Relaxed structures from a DFT study of interstitial O near the interface of SiO2 on the polar faces of 4H-SiC

They can include metastable forms and reference structures, such as a clean host or a free molecule. Learned potentials proposed many of the starting structures, and made any amorphous part.

A periodic cell (C91H8O64Si120, charge -1, net moment 1 μB), relaxed in r2SCAN:
283
Lattice="11.0972 0 0 -0.4268 11.089 0 -0.8096 0.6209 25.9901" pbc="T T T"
C 4.068 4.638 0.494
C 4.937 1.637 0.64
C 3.179 7.63 0.618
C 7.968 1.045 0.725
C 1.892 2.387 0.75
C 0.98 5.306 0.718
C 6.165 6.867 0.69
C 8.283 9.029 0.695
C 2.324 10.565 0.75
C 10.857 0.114 0.758
C 10.019 3.058 0.778
C 7.041 3.894 0.766
C 9.19 6.071 0.809
C 0.191 8.293 0.792
C 5.309 9.82 0.777
Si 3.632 2.902 1.227
Si 2.762 5.858 1.162
Si 6.603 2.179 1.338
Si 5.746 5.134 1.285
Si 7.861 7.325 1.346
Si 4.886 8.09 1.326
Si 1.904 8.823 1.335
Si 7.04 10.325 1.263
Si 1.467 0.666 1.373
Si 0.613 3.584 1.375
Si 8.744 4.322 1.385
Si -0.217 6.59 1.427
Si 9.991 9.502 1.371
Si 4.04 11.047 1.357
Si 9.64 1.369 1.487
C 2.762 5.85 3.114
C 1.479 0.674 3.25
C 6.605 2.157 3.224
C 3.631 2.905 3.152
C 5.739 5.118 3.184
C 7.886 7.326 3.225
C 4.889 8.078 3.208
C 1.916 8.811 3.221
C 10.011 9.526 3.249
C 7.045 10.318 3.181
C 4.045 11.042 3.232
C 9.612 1.394 3.319
C 0.63 3.616 3.251
C 8.745 4.363 3.254
C -0.21 6.579 3.277
Si 5.322 3.394 3.835
Si 2.353 4.133 3.813
Si 7.448 5.602 3.849
Si 4.46 6.348 3.818
Si 1.508 7.079 3.845
Si 6.603 8.578 3.833
Si 6.183 0.435 3.855
Si 3.197 1.185 3.85
Si 0.221 1.902 3.912
Si 8.309 2.639 3.883
Si 10.456 4.851 3.884
Si 9.592 7.81 3.883
Si 3.618 9.313 3.861
Si 0.63 10.032 3.874
Si 8.737 10.757 3.892
C 6.186 0.425 5.744
C 3.201 1.182 5.748
C 5.329 3.391 5.732
C 2.36 4.136 5.72
C 7.455 5.608 5.737
C 4.469 6.354 5.72
C 1.507 7.082 5.737
C 6.605 8.575 5.729
C 0.216 1.906 5.781
C 8.311 2.641 5.759
C 10.457 4.859 5.758
C 9.598 7.815 5.761
C 3.622 9.312 5.752
C 0.635 10.037 5.764
C 8.738 10.762 5.768
Si 1.498 0.678 6.396
Si 9.594 1.403 6.381
Si 6.601 2.147 6.374
Si 3.629 2.903 6.38
Si 0.657 3.639 6.371
Si 8.741 4.372 6.365
Si 5.744 5.122 6.358
Si 2.778 5.855 6.378
Si -0.203 6.588 6.37
Si 7.88 7.339 6.366
Si 4.9 8.079 6.374
Si 1.921 8.807 6.388
Si 10.024 9.538 6.397
Si 7.031 10.287 6.397
Si 4.054 11.035 6.389
C 9.596 1.402 8.246
C 0.667 3.644 8.239
C 8.745 4.373 8.235
C 5.744 5.127 8.238
C -0.196 6.596 8.242
C 7.88 7.349 8.241
C 1.501 0.682 8.275
C 6.598 2.139 8.251
C 3.633 2.9 8.272
C 2.779 5.858 8.27
C 4.907 8.082 8.265
C 1.923 8.809 8.272
C 10.026 9.544 8.272
C 7.034 10.292 8.283
C 4.057 11.032 8.28
Si 10.061 3.123 8.829
Si 7.007 3.869 8.833
Si 9.179 6.128 8.83
Si 7.891 0.928 8.921
Si 4.9 1.665 8.94
Si 1.929 2.414 8.915
Si 4.051 4.624 8.916
Si 1.073 5.363 8.906
Si 6.183 6.848 8.897
Si 3.208 7.584 8.92
Si 0.212 8.318 8.912
Si 8.315 9.066 8.925
Si 5.334 9.802 8.939
Si 2.352 10.536 8.912
Si -0.641 11.27 8.901
C 10.077 3.117 10.673
C 6.998 3.859 10.682
C 9.18 6.137 10.682
C 7.901 0.941 10.82
C 1.927 2.427 10.812
C 4.06 4.628 10.817
C 1.077 5.365 10.805
C 6.187 6.85 10.789
C 3.218 7.591 10.821
C 0.208 8.317 10.795
C 8.313 9.072 10.82
C 5.342 9.81 10.846
C 2.352 10.539 10.789
C -0.637 11.278 10.77
C 4.898 1.667 10.857
Si 8.746 4.335 11.071
Si 1.493 0.686 11.398
Si 9.632 1.44 11.41
Si 0.626 3.645 11.44
Si 5.793 5.114 11.394
Si -0.23 6.582 11.406
Si 7.901 7.326 11.411
Si 1.914 8.821 11.425
Si 6.626 2.176 11.461
Si 3.619 2.918 11.496
Si 2.789 5.867 11.455
Si 4.928 8.087 11.482
Si 10.027 9.574 11.458
Si 7.055 10.316 11.508
Si 4.038 11.019 11.489
C 8.815 4.567 12.773
C 1.507 0.694 13.241
C 9.683 1.526 13.255
C 5.833 5.109 13.271
C -0.243 6.562 13.298
C 7.919 7.315 13.299
C 1.903 8.826 13.292
C 10.014 9.605 13.315
C 6.618 2.208 13.357
C 0.607 3.66 13.375
C 2.813 5.89 13.357
C 4.949 8.088 13.425
C 7.028 10.342 13.416
C 4.019 11.008 13.401
C 3.6 2.948 13.453
Si 10.248 4.812 13.844
Si 7.645 5.475 13.803
Si 0.256 1.901 13.925
Si 5.368 3.435 13.948
Si 4.578 6.331 13.928
Si 1.45 7.109 13.893
Si 9.633 7.852 13.854
Si 0.611 10.07 13.885
Si 6.149 0.472 14.017
Si 3.166 1.173 13.966
Si 2.268 4.225 14.026
Si 6.7 8.576 14.001
Si 3.571 9.248 14.035
Si 8.348 2.544 14.188
Si 8.633 11.049 14.207
C 8.731 4.346 15.048
O 8.344 1.286 15.247
H 1.296 7.179 15.34
O 9.572 7.776 15.497
O 0.73 10.234 15.53
O 5.828 0.492 15.62
O 2.928 1.103 15.597
O 0.398 1.669 15.581
O 5.519 3.635 15.59
O 1.976 4.513 15.642
O 4.794 6.172 15.564
O 7.038 8.533 15.636
O 3.351 8.956 15.657
O 8.966 10.329 15.675
H 8.705 4.325 16.141
Si 1.493 0.597 16.204
Si 8.57 8.866 16.17
Si 5.168 4.91 16.521
H 9.591 1.171 16.83
Si 2.376 5.149 17.084
O 2.437 6.765 17.106
Si 3.073 8.264 17.109
Si 6.054 0.757 17.18
O 3.848 4.559 17.391
O 7.113 1.916 17.534
O 6.238 5.264 17.679
O 8.801 8.818 17.745
O 1.592 0.44 17.816
O 4.666 1.317 17.837
O 9.726 1.423 17.758
O 4.523 8.181 17.813
O 6.053 10.413 17.842
O 2.076 9.128 18.053
O 1.466 4.611 18.314
Si 8.446 2.126 18.411
O 8.71 3.723 18.616
Si 5.561 9.089 18.639
O 8.87 6.417 18.802
Si 1.442 10.346 18.912
Si 8.359 7.939 19.005
O 6.752 8.095 19.099
Si 4.424 2.184 19.185
O 2.863 2.575 19.305
Si 5.787 5.01 19.255
O 5.345 3.47 19.397
Si 1.793 3.72 19.638
Si 8.605 5.02 19.575
O 0.03 10.012 19.631
H 4.755 5.936 19.711
O 8.123 1.426 19.838
O 4.83 9.608 19.973
O 0.413 3.054 20.172
O 7.11 5.157 20.183
O 2.457 10.668 20.168
O 9.037 8.554 20.329
O 4.867 1.21 20.396
Si 4.004 10.776 20.691
O 9.665 4.858 20.781
Si 10.085 9.678 20.817
O 2.381 4.639 20.872
Si 8.652 1.131 21.315
Si -0.583 3.6 21.34
O 9.246 10.96 21.337
O 9.507 2.432 21.786
O 1.037 6.686 21.758
O -0.201 9.036 22.07
O 7.335 0.886 22.247
Si 1.626 5.232 22.18
O 4.485 10.633 22.242
O 0.387 4.205 22.519
Si 0.201 7.645 22.756
Si 5.593 11.49 23.076
O 9.964 6.82 23.209
O 2.527 5.493 23.502
O 5.207 1.55 23.839
O 1.158 7.916 24.042
O 8.838 4.468 24.094
O 4.127 3.701 24.221
O 9.789 2.047 24.333
O 5.079 5.996 24.299
O 3.946 8.192 24.262
O 6.691 8.24 24.271
O 2.391 10.124 24.329
O 8.698 10.396 24.327
O 6.134 10.631 24.324
O -0.001 11.232 24.331
O 2.612 1.595 24.365
Si 9.595 5.886 24.467
Si 3.681 5.176 24.598
Si 4.072 2.206 24.75
Si 5.329 7.516 24.812
Si 2.451 8.568 24.761
Si 7.316 9.671 24.834
Si 1.5 11.324 24.899
Si 9.636 11.632 24.887
Si 8.806 3.132 25.043
O 7.454 2.146 25.315
O -0.086 5.67 25.277
O 8.553 6.768 25.351
H 1.001 3.019 25.645
H 6.264 4.503 25.662
H -0.637 8.869 25.686
H 4.466 10.452 25.676

A periodic cell (C91H8O64Si120), relaxed in r2SCAN:
283
Lattice="11.0972 0 0 -0.4268 11.089 0 -0.8096 0.6209 25.9901" pbc="T T T"
C 4.06 4.629 0.493
C 4.928 1.628 0.634
C 3.17 7.62 0.617
C 7.959 1.034 0.721
C 1.884 2.375 0.747
C 0.971 5.295 0.716
C 6.156 6.857 0.689
C 8.273 9.021 0.689
C 2.316 10.553 0.746
C 10.849 0.103 0.752
C 10.012 3.044 0.772
C 7.031 3.883 0.765
C 9.181 6.06 0.805
C 0.181 8.282 0.791
C 5.303 9.81 0.77
Si 3.623 2.892 1.221
Si 2.753 5.847 1.158
Si 6.594 2.168 1.333
Si 5.737 5.123 1.282
Si 7.852 7.315 1.34
Si 4.877 8.079 1.321
Si 1.894 8.812 1.331
Si 7.032 10.315 1.258
Si 4.032 11.036 1.349
Si 1.458 0.654 1.367
Si 0.604 3.572 1.37
Si 8.736 4.31 1.378
Si -0.227 6.579 1.423
Si 9.981 9.492 1.365
Si 9.632 1.357 1.481
C 2.75 5.836 3.113
C 1.468 0.661 3.248
C 6.593 2.143 3.221
C 3.619 2.891 3.15
C 0.618 3.602 3.249
C 5.728 5.104 3.183
C 7.875 7.313 3.223
C 4.878 8.066 3.205
C 1.904 8.798 3.22
C 9.999 9.514 3.247
C 7.033 10.305 3.179
C 4.034 11.029 3.228
C 9.601 1.38 3.317
C 8.735 4.349 3.251
C -0.222 6.565 3.277
Si 6.17 0.421 3.848
Si 3.184 1.171 3.845
Si 5.309 3.379 3.828
Si 2.34 4.118 3.808
Si 7.438 5.588 3.842
Si 4.448 6.335 3.811
Si 1.497 7.065 3.839
Si 6.591 8.564 3.825
Si 0.209 1.888 3.908
Si 8.298 2.625 3.876
Si 10.446 4.837 3.879
Si 9.582 7.798 3.877
Si 3.606 9.3 3.854
Si 0.618 10.019 3.869
Si 8.725 10.743 3.887
C 6.17 0.409 5.743
C 3.184 1.165 5.749
C 5.313 3.373 5.73
C 2.344 4.117 5.721
C 7.443 5.59 5.734
C 4.454 6.337 5.715
C 1.494 7.066 5.736
C 6.59 8.559 5.726
C 3.608 9.297 5.749
C 0.2 1.89 5.783
C 8.298 2.625 5.758
C 10.446 4.843 5.758
C 9.586 7.801 5.76
C 0.621 10.023 5.764
C 8.723 10.748 5.769
Si 5.729 5.104 6.345
Si 1.482 0.661 6.395
Si 9.579 1.388 6.377
Si 6.587 2.13 6.365
Si 3.613 2.885 6.375
Si 0.641 3.621 6.371
Si 8.731 4.356 6.358
Si 2.763 5.836 6.37
Si -0.215 6.573 6.363
Si 7.867 7.322 6.353
Si 4.885 8.06 6.364
Si 1.908 8.792 6.38
Si 10.01 9.525 6.393
Si 7.015 10.27 6.388
Si 4.037 11.018 6.383
C 8.738 4.356 8.236
C 5.727 5.107 8.228
C -0.211 6.578 8.24
C 7.865 7.33 8.229
C 1.48 0.665 8.285
C 9.577 1.387 8.252
C 6.585 2.121 8.25
C 3.615 2.88 8.275
C 0.646 3.621 8.251
C 2.761 5.834 8.268
C 4.888 8.057 8.26
C 1.908 8.793 8.267
C 10.01 9.531 8.278
C 7.014 10.273 8.282
C 4.036 11.015 8.282
Si 10.042 3.101 8.843
Si 7 3.858 8.809
Si 9.164 6.114 8.822
Si 7.876 0.908 8.909
Si 4.883 1.647 8.928
Si 1.913 2.395 8.919
Si 4.036 4.603 8.908
Si 1.055 5.34 8.901
Si 6.171 6.825 8.879
Si 3.185 7.56 8.909
Si 0.202 8.3 8.899
Si 8.295 9.041 8.908
Si 5.309 9.776 8.926
Si 2.331 10.515 8.915
Si -0.663 11.262 8.904
C 10.05 3.091 10.709
C 6.998 3.863 10.66
C 9.162 6.127 10.677
C 7.878 0.913 10.831
C 1.913 2.405 10.83
C 4.044 4.602 10.821
C 1.051 5.335 10.807
C 6.177 6.818 10.771
C 3.183 7.555 10.806
C 0.198 8.299 10.787
C 8.289 9.046 10.806
C 5.305 9.769 10.833
C 2.327 10.52 10.8
C -0.669 11.275 10.796
C 4.887 1.649 10.86
Si 8.74 4.357 11.094
Si 1.474 0.667 11.412
Si 6.61 2.166 11.4
Si 5.777 5.089 11.377
Si 2.76 5.836 11.449
Si -0.249 6.565 11.388
Si 7.875 7.304 11.424
Si 1.905 8.794 11.445
Si 10.012 9.542 11.398
Si 9.587 1.423 11.454
Si 3.609 2.896 11.5
Si 0.608 3.619 11.452
Si 4.893 8.024 11.454
Si 7.004 10.268 11.473
Si 4.021 10.993 11.483
C 8.765 4.391 12.822
C 1.466 0.672 13.269
C 6.717 2.529 13.27
C 5.851 5.053 13.268
C -0.27 6.538 13.274
C 7.895 7.287 13.327
C 4.916 7.93 13.328
C 1.898 8.782 13.315
C 10.017 9.567 13.258
C 9.578 1.457 13.441
C 0.566 3.619 13.408
C 2.766 5.825 13.353
C 7.028 10.272 13.354
C 3.96 10.983 13.357
C 3.58 2.909 13.48
Si 7.661 5.468 13.819
Si 9.614 7.818 13.843
Si 8.43 2.927 13.926
Si 10.236 4.824 13.85
Si 4.512 6.257 13.915
Si 1.426 7.072 13.908
Si 0.629 10.025 13.895
Si 8.72 10.77 13.947
Si 3.153 1.124 13.962
Si 0.231 1.87 14.003
Si 5.305 3.407 14.035
Si 2.235 4.183 14.054
Si 6.563 8.523 14.137
Si 3.645 9.152 14.184
Si 5.549 10.958 14.277
O 5.178 9.573 15.091
C 8.769 4.436 15.156
H 1.23 7.017 15.349
O 6.135 0.967 15.465
O 9.73 7.96 15.473
O 0.624 10.23 15.54
O 2.969 0.987 15.599
O 5.512 3.662 15.637
O 4.745 6.155 15.553
O 8.759 10.506 15.574
O 0.451 1.683 15.665
O 1.991 4.45 15.674
O 7.207 8.385 15.69
O 2.973 8.742 15.666
Si 1.528 0.538 16.232
H 8.756 4.467 16.243
Si 8.652 8.976 16.153
Si 5.15 4.944 16.563
Si 6.224 0.951 17.097
H 10.432 1.845 17.116
Si 2.354 5.078 17.134
O 2.376 6.682 17.229
Si 2.962 8.195 17.177
O 7.477 1.921 17.368
O 3.853 4.55 17.443
O 6.238 5.325 17.687
O 4.481 8.254 17.734
O 8.96 9.002 17.717
O 6.017 10.524 17.65
O 4.896 1.617 17.753
O 1.237 11.492 17.832
O 10.047 1.619 17.974
O 1.998 9.049 18.162
O 1.436 4.487 18.325
Si 8.645 2.239 18.431
Si 5.573 9.18 18.47
O 8.75 3.858 18.582
O 8.96 6.565 18.758
Si 8.418 8.088 18.928
O 6.807 8.206 18.856
Si 1.46 10.336 18.977
Si 4.54 2.299 19.186
O 2.959 2.595 19.337
Si 5.86 5.129 19.294
O 5.423 3.592 19.511
Si 8.702 5.165 19.54
Si 1.832 3.685 19.687
H 4.832 6.066 19.739
O 0.046 10.103 19.714
O 8.195 1.494 19.798
O 4.931 9.681 19.856
O 7.214 5.321 20.163
O 2.532 10.687 20.164
O 4.979 1.225 20.3
O 0.475 3.007 20.26
O 8.972 8.708 20.304
Si 4.093 10.806 20.627
O 9.792 4.948 20.707
O 2.393 4.675 20.874
Si 10.063 9.762 20.863
Si 8.661 1.227 21.317
Si -0.55 3.661 21.348
O 9.269 11.07 21.391
O 9.46 2.563 21.78
O 1.046 6.735 21.758
O -0.265 9.048 22.097
O 7.333 0.971 22.221
Si 1.641 5.284 22.182
O 4.551 10.651 22.176
O 0.399 4.265 22.538
Si 0.178 7.661 22.764
Si 5.614 11.518 23.056
O 9.956 6.807 23.203
O 2.543 5.54 23.502
O 5.188 1.545 23.823
O 8.833 4.458 24.091
O 1.129 7.934 24.053
O 4.096 3.696 24.207
O 9.771 2.027 24.315
O 5.088 5.982 24.305
O 3.934 8.172 24.259
O 6.677 8.24 24.269
O 2.4 10.12 24.327
O 8.704 10.371 24.325
O 6.156 10.645 24.291
O -0.003 11.219 24.325
O 2.599 1.589 24.362
Si 9.589 5.876 24.465
Si 3.682 5.176 24.599
Si 4.058 2.201 24.741
Si 5.321 7.507 24.811
Si 2.443 8.562 24.759
Si 7.312 9.666 24.825
Si 1.496 11.313 24.894
Si 9.632 11.617 24.879
Si 8.798 3.118 25.035
O 7.442 2.137 25.311
O -0.093 5.663 25.276
O 8.545 6.759 25.348
H 0.992 3.007 25.642
H 6.255 4.492 25.66
H -0.647 8.856 25.686
H 4.461 10.443 25.668

A periodic cell (C91H8O64Si120, charge -2), relaxed in r2SCAN:
283
Lattice="11.0972 0 0 -0.4268 11.089 0 -0.8096 0.6209 25.9901" pbc="T T T"
C 4.06 4.626 0.494
C 4.93 1.625 0.632
C 3.171 7.617 0.619
C 7.96 1.032 0.721
C 1.884 2.372 0.745
C 0.971 5.292 0.717
C 6.157 6.853 0.689
C 8.274 9.016 0.691
C 2.316 10.55 0.746
C 10.85 0.099 0.753
C 10.013 3.042 0.772
C 7.032 3.88 0.763
C 9.181 6.056 0.805
C 0.181 8.278 0.79
C 5.303 9.806 0.77
Si 3.624 2.888 1.226
Si 2.753 5.844 1.165
Si 6.595 2.165 1.337
Si 5.738 5.12 1.287
Si 7.852 7.311 1.346
Si 4.877 8.076 1.327
Si 1.894 8.808 1.336
Si 7.032 10.311 1.263
Si 1.458 0.651 1.371
Si 0.605 3.569 1.375
Si 8.736 4.307 1.383
Si -0.227 6.575 1.427
Si 9.982 9.488 1.371
Si 4.033 11.033 1.353
Si 9.631 1.354 1.484
C 3.619 2.888 3.147
C 2.75 5.832 3.111
C 1.467 0.658 3.245
C 6.593 2.14 3.219
C 0.618 3.598 3.246
C 8.735 4.345 3.248
C 5.728 5.101 3.18
C 7.875 7.308 3.221
C 4.878 8.061 3.203
C 1.904 8.794 3.218
C 9.999 9.509 3.245
C 7.034 10.301 3.177
C 4.034 11.025 3.226
C 9.601 1.377 3.314
C -0.223 6.561 3.274
Si 5.309 3.375 3.836
Si 2.339 4.115 3.815
Si 7.438 5.583 3.849
Si 4.448 6.33 3.819
Si 1.496 7.061 3.846
Si 6.591 8.56 3.833
Si 6.17 0.418 3.855
Si 3.184 1.167 3.851
Si 0.209 1.884 3.913
Si 8.297 2.621 3.883
Si 10.444 4.833 3.886
Si 9.581 7.793 3.884
Si 3.606 9.296 3.86
Si 0.617 10.015 3.875
Si 8.725 10.74 3.893
C 6.17 0.405 5.739
C 3.184 1.161 5.744
C 5.312 3.369 5.727
C 2.342 4.114 5.717
C 7.442 5.585 5.731
C 4.453 6.332 5.713
C 1.492 7.062 5.732
C 6.59 8.554 5.723
C 3.608 9.292 5.745
C 0.2 1.886 5.778
C 8.297 2.621 5.754
C 10.443 4.839 5.755
C 9.585 7.796 5.757
C 0.62 10.019 5.759
C 8.724 10.743 5.765
Si 1.481 0.658 6.401
Si 9.578 1.385 6.386
Si 6.586 2.126 6.375
Si 3.612 2.882 6.383
Si 0.639 3.617 6.379
Si 8.728 4.351 6.372
Si 5.729 5.1 6.359
Si 2.762 5.832 6.38
Si -0.217 6.567 6.373
Si 7.865 7.316 6.364
Si 4.885 8.056 6.374
Si 1.907 8.787 6.387
Si 10.01 9.52 6.401
Si 7.015 10.266 6.398
Si 4.037 11.014 6.391
C 9.576 1.382 8.245
C 6.583 2.117 8.242
C 0.644 3.617 8.246
C 8.732 4.349 8.236
C 5.727 5.101 8.228
C -0.213 6.572 8.237
C 7.864 7.323 8.224
C 1.478 0.661 8.277
C 3.612 2.877 8.268
C 2.758 5.83 8.263
C 4.888 8.052 8.256
C 1.906 8.787 8.261
C 10.011 9.524 8.272
C 7.015 10.268 8.275
C 4.035 11.011 8.273
Si 6.993 3.848 8.84
Si 9.16 6.108 8.838
Si 7.872 0.907 8.922
Si 4.884 1.645 8.938
Si 1.91 2.391 8.926
Si 10.037 3.097 8.854
Si 4.035 4.599 8.918
Si 1.052 5.336 8.912
Si 6.17 6.819 8.896
Si 3.185 7.556 8.918
Si 0.201 8.292 8.91
Si 8.295 9.033 8.915
Si 5.31 9.773 8.935
Si 2.33 10.511 8.918
Si -0.665 11.256 8.911
C 10.049 3.086 10.705
C 6.987 3.835 10.676
C 9.158 6.116 10.677
C 7.877 0.91 10.812
C 4.881 1.649 10.838
C 1.907 2.399 10.821
C 4.039 4.601 10.812
C 1.05 5.329 10.806
C 6.174 6.814 10.773
C 3.185 7.554 10.8
C 0.201 8.286 10.785
C 8.296 9.032 10.794
C 5.308 9.771 10.823
C 2.322 10.513 10.787
C -0.67 11.265 10.788
Si 8.728 4.35 11.11
Si 1.47 0.661 11.414
Si 5.778 5.08 11.398
Si -0.257 6.552 11.404
Si 7.872 7.298 11.449
Si 10.014 9.529 11.402
Si 9.58 1.413 11.459
Si 6.604 2.145 11.474
Si 3.607 2.891 11.5
Si 0.602 3.612 11.459
Si 2.762 5.835 11.454
Si 4.898 8.03 11.469
Si 1.909 8.791 11.457
Si 7.024 10.267 11.467
Si 4.015 11.002 11.478
C 8.735 4.329 12.829
C 1.461 0.67 13.264
C 5.817 5.05 13.271
C 2.772 5.834 13.346
C -0.273 6.519 13.288
C 7.883 7.281 13.338
C 4.899 7.957 13.324
C 1.917 8.795 13.315
C 10.031 9.546 13.255
C 7.068 10.282 13.316
C 3.965 11.023 13.329
C 9.584 1.444 13.423
C 6.614 2.137 13.359
C 0.562 3.614 13.406
C 3.579 2.918 13.455
Si 10.19 4.785 13.848
Si 7.636 5.451 13.802
Si 9.598 7.798 13.842
Si 3.156 1.143 13.932
Si 8.321 2.855 13.864
Si 4.546 6.27 13.891
Si 1.439 7.082 13.896
Si 0.642 10.014 13.883
Si 8.738 10.759 13.913
Si 0.215 1.864 13.986
Si 5.371 3.368 13.953
Si 2.246 4.185 14.03
Si 5.67 11.333 14.095
Si 6.503 8.648 14.156
Si 3.747 9.248 14.16
O 5.275 9.72 14.95
C 8.715 4.386 15.145
H 1.26 7.053 15.342
O 4.742 6.158 15.548
O 9.715 7.958 15.476
O 0.642 10.222 15.535
O 2.957 1.02 15.579
O 6.045 0.952 15.582
O 5.499 3.638 15.591
O 8.773 10.507 15.554
O 0.426 1.669 15.659
O 2.003 4.459 15.662
O 7.184 8.405 15.707
O 3.074 8.819 15.665
Si 8.634 8.982 16.133
Si 1.531 0.544 16.202
H 8.698 4.427 16.233
Si 5.16 4.914 16.506
H 10.369 1.771 17.059
Si 2.387 5.099 17.102
Si 3.008 8.22 17.142
Si 6.186 0.924 17.151
O 2.416 6.705 17.208
O 3.872 4.545 17.431
O 7.399 1.949 17.457
O 6.25 5.278 17.654
O 8.949 9.005 17.71
O 6.061 10.52 17.739
O 4.846 1.543 17.848
O 4.503 8.254 17.772
O 1.239 11.498 17.815
O 10.008 1.596 17.943
O 2.028 9.054 18.148
O 1.465 4.529 18.317
Si 8.629 2.234 18.436
Si 5.592 9.173 18.509
O 8.782 3.848 18.621
O 8.973 6.564 18.774
Si 8.428 8.09 18.92
O 6.816 8.189 18.914
Si 1.482 10.342 18.946
Si 4.517 2.292 19.237
Si 5.843 5.118 19.245
O 2.935 2.597 19.38
O 5.397 3.593 19.536
Si 8.685 5.168 19.546
Si 1.826 3.717 19.672
H 4.822 6.068 19.679
O 0.075 10.107 19.711
O 8.218 1.492 19.823
O 4.944 9.68 19.901
O 7.187 5.32 20.139
O 0.452 3.062 20.24
O 2.542 10.69 20.156
O 9.001 8.71 20.298
O 4.952 1.252 20.396
Si 4.093 10.808 20.648
O 9.744 4.968 20.755
Si 10.087 9.767 20.849
O 2.391 4.69 20.88
Si 8.683 1.222 21.33
Si -0.566 3.682 21.349
O 9.296 11.068 21.405
O 9.479 2.558 21.804
O 1.046 6.741 21.765
O -0.251 9.057 22.099
O 7.354 0.956 22.241
Si 1.639 5.288 22.184
O 4.551 10.634 22.206
O 0.395 4.274 22.542
Si 0.177 7.668 22.766
Si 5.62 11.515 23.06
O 9.954 6.817 23.209
O 2.539 5.542 23.508
O 5.199 1.551 23.826
O 8.837 4.457 24.092
O 1.126 7.932 24.06
O 4.09 3.695 24.207
O 9.777 2.025 24.324
O 5.087 5.98 24.305
O 3.931 8.167 24.261
O 6.673 8.242 24.268
O 2.398 10.114 24.328
O 8.705 10.368 24.328
O 6.157 10.65 24.306
O -0.002 11.218 24.327
O 2.606 1.581 24.359
Si 9.59 5.877 24.465
Si 3.679 5.175 24.602
Si 4.062 2.199 24.742
Si 5.32 7.505 24.814
Si 2.441 8.558 24.765
Si 7.311 9.665 24.831
Si 1.498 11.31 24.898
Si 9.634 11.614 24.884
Si 8.801 3.117 25.038
O 7.444 2.139 25.309
O -0.093 5.663 25.275
O 8.54 6.754 25.346
H 0.992 3.004 25.64
H 6.255 4.489 25.659
H -0.648 8.853 25.685
H 4.461 10.438 25.668
